r²SCAN run on Ce2Os3Si [R-3m], (01-12) surface finished: workfunction = 3.55 eV
DFT-LDA run on AcSnGe [Cmcm], (041) surface finished: workfunction = 3.97 eV